First-principles data

Compound  System  Theory  Remark  Shortest Ru-Al bond distance [Å]  Longest Ru–Al bond length [Å]  Shortest Ru-Ru bond distance [Å]  Length of the longest ruthenium–ruthenium bond [Å]  Ru(surface)-Cl(adsorbate) bond distance [Å]
pristine RuAl (110) facet  surface Ru atom (bonded to 6 Al and 4 Ru, and to Cl of the adsorbate; 0.1 Å above the adsorbate-free surface's top heavy atom) beside intact adsorbed HCl, adsorbate coverage of 1.00 per nm²  r2SCAN+rVV10  at best metastable, as a reacted form is lower  2.58  2.63  3.01  3.04  2.56